Calculated properties

- cubic Mg₃CdTe₄ in P4̄3m, ruthenium interstitial, chemically ordered alloy: r2SCAN+rVV10 (remark: the spin is unsure; a lower state may be missing) on-site magnetic moment of Ru in the -1 charge state, integrated over the PAW sphere 0.92 μB